orthorhombic ZnBeTe₂ in Pmn2₁, orthorhombic, Te-site vacancy (V_{Te}), site 2a at 0 0.86 0.23 by DD-RSH-CAM (remark: further charges may be stable) → (2+/0) thermodynamic transition level above the valence band edge 0.90 eV, (2+/0) thermodynamic transition level below the conduction band edge 1.97 eV, (0/2-) thermodynamic transition level above the valence band edge 1.91 eV, (0/2-) thermodynamic transition level below the conduction band edge 0.96 eV
monoclinic ordered Hf₀.₅Zr₀.₅O₂ in Pc, monoclinic, complex of a Hf-site vacancy and the H interstitial (V_{Hf}–Hᵢ), an ordered alloy by r2SCAN (remark: the host may rearrange around v_Hf–H_i(0)) → (0/1-) thermodynamic transition level above the valence band edge 0.87 eV
tetragonal CuAlSnSe₄ in I4̄, tetragonal, Sn-on-Cu antisite defect (Sn_{Cu}) by r²SCAN+rVV10 with HSE06 band edges (remark: further charges may be stable) → (3+/2+) thermodynamic transition level above the valence band edge 0.21 eV, (3+/2+) thermodynamic transition level below the conduction band edge 1.38 eV, (2+/1+) thermodynamic transition level above the valence band edge 0.41 eV, (2+/1+) thermodynamic transition level below the conduction band edge 1.18 eV, (1+/0) thermodynamic transition level above the valence band edge 1.56 eV, (1+/0) thermodynamic transition level below the conduction band edge 0.02 eV
tetragonal YZnAsO in P4/nmm, tetragonal, As-on-O antisite defect (As_{O}) by HSE06 → (0/1-) thermodynamic transition level above the valence band edge 1.24 eV, (0/1-) thermodynamic transition level below the conduction band edge 0.56 eV
cubic Y2O3 in Ia-3, Hf on Y's site next to interstitial H by HSE06 → (2+/0) thermodynamic transition level above the valence band edge 3.17 eV, (2+/0) thermodynamic transition level below the conduction band edge 2.49 eV, (0/1-) thermodynamic transition level above the valence band edge 5.33 eV, (0/1-) thermodynamic transition level below the conduction band edge 0.33 eV
4H-carborundum, complex of Si-site B and the F interstitial (B_{Si}–Fᵢ) by HSE06 (remark: B_Si–F_i can rearrange into a lower defect; at or just beyond a band edge in HSE06) → (1+/0) thermodynamic transition level above the valence band edge -0.02 eV, (1+/0) thermodynamic transition level below the conduction band edge 3.16 eV
tetragonal Ca₂SiB₂O₇ in P4̄2₁m, tetragonal, B-site Be (Be_{B}) by r²SCAN with HSE06 band edges (remark: further charges may be stable) → (0/1-) thermodynamic transition level above the valence band edge 1.52 eV, (0/1-) thermodynamic transition level below the conduction band edge 6.20 eV
theta-aluminium oxide, Al-site Hf (Hf_{Al}) by PBE0 → (1+/0) thermodynamic transition level above the valence band edge 6.05 eV, (0/1-) thermodynamic transition level above the valence band edge 6.21 eV
trigonal BiB₂O₄F in P3₂, trigonal, O-on-F antisite defect (O_{F}) by HSE06 → (0/1-) thermodynamic transition level above the valence band edge 1.74 eV, (0/1-) thermodynamic transition level below the conduction band edge 4.21 eV
Cu2Ga2Se3S in C2, Ni on Cu's site by DD-RSH-CAM → (1+/0) thermodynamic transition level above the valence band edge 1.56 eV, (1+/0) thermodynamic transition level below the conduction band edge 0.52 eV
β-trisilicon tetranitride, complex of Si-site Mg and a N-site vacancy (Mg_{Si}–V_{N}) by PBE0 → (1+/1-) thermodynamic transition level above the valence band edge 1.69 eV, (1-/2-) thermodynamic transition level above the valence band edge 4.74 eV, (2-/3-) thermodynamic transition level above the valence band edge 5.28 eV
orthorhombic ZnAlON in Pmc2₁, orthorhombic, Zn-site In (In_{Zn}) by HSE06 → (1+/0) thermodynamic transition level above the valence band edge 3.40 eV, (1+/0) thermodynamic transition level below the conduction band edge 0.05 eV